Calculations on Bi2Ni (space group C2/m) (at p = 0.5 GPa) with r2SCAN meta-GGA yield a first-shell Bi bond distance (max.) of 2.914 angstrom and a volumetric change of -1.152 %.
Calculations on BiSb3S6 (space group Cm) (at 1.5 GPa) with rVV10 (remark: doubtful) yield a first-shell Bi bond distance (max.) of 2.922 angstrom.